Calculated properties

ωB97X-D3(BJ) run on gas-phase protonolysis TS for Al(C2H5)(NH2)2 + NH3 → Al(NH2)3 + C2H6, singlet path finished: Al-C distance (breaking bond) = 2.17 Å, Al-C Mayer bond order (breaking bond) = 0.58, H-N distance (breaking bond) = 1.31 Å, H-N Mayer bond order (breaking bond) = 0.43, Al-N distance (forming bond) = 1.92 Å, Al-N Mayer bond order (forming bond) = 0.68
ωB97X-D3(BJ) run on reactant complex of the gas-phase protolysis Al(CH3CH(CH3)O)(CH3)2 + CH3OH → Al(CH3CH(CH3)O)(CH3O)(CH3) + CH4, singlet finished: Al-C distance (bond that the reaction breaks) = 1.96 Å, Al-C Mayer bond order (bond that the reaction breaks) = 1.06, H-O distance (bond that the reaction breaks) = 0.98 Å, H-O Mayer bond order (bond that the reaction breaks) = 0.90, Al-O distance (bond that the reaction forms) = 1.99 Å, Al-O Mayer bond order (bond that the reaction forms) = 0.46
ωB97X-D3(BJ) run on gas-phase reaction Al(CH3CH(CH3)O)(CH3)2 + Si(NH2)(OSiH3)3 → Al(CH3CH(CH3)O)(CH3)(NH2) + Si(CH3)(OSiH3)3, second reactant: a molecular model of an amino group on oxide; surface modeled: silicon oxynitride finished: Al-C distance (reacting bond in the first reactant) = 1.95 Å, Al-C Mayer bond order (reacting bond in the first reactant) = 1.08, Hirshfeld charge on the Al in the first reactant = 0.61 e, Si-N distance (reacting bond in the second reactant) = 1.70 Å, Si-N Mayer bond order (reacting bond in the second reactant) = 1.31, Hirshfeld charge on the Si at the reaction site in the second reactant = 0.58 e
ωB97X-D3(BJ) run on reactant complex of the gas-phase protolysis Al(CH3CH(CH3)O)(CH3O)(CH3) + CH3OH → Al(CH3CH(CH3)O)(CH3O)2 + CH4, singlet finished: Al-C distance (bond that the reaction breaks) = 1.95 Å, Al-C Mayer bond order (bond that the reaction breaks) = 1.11, H-O distance (bond that the reaction breaks) = 0.97 Å, H-O Mayer bond order (bond that the reaction breaks) = 0.91, Al-O distance (bond that the reaction forms) = 1.98 Å, Al-O Mayer bond order (bond that the reaction forms) = 0.50
ωB97X-D3(BJ) run on protolysis reaction Al(CH3)2Cl(g) + CH3CH(CH3)OH(g) → Al(CH3CH(CH3)O)(CH3)Cl(g) + CH4(g) finished: Al-C distance (reacting bond in the first reactant) = 1.94 Å, Al-C Mayer bond order (reacting bond in the first reactant) = 1.10, Hirshfeld charge on the Al in the first reactant = 0.58 e, H-O distance (reacting bond in the second reactant) = 0.96 Å, H-O Mayer bond order (reacting bond in the second reactant) = 0.98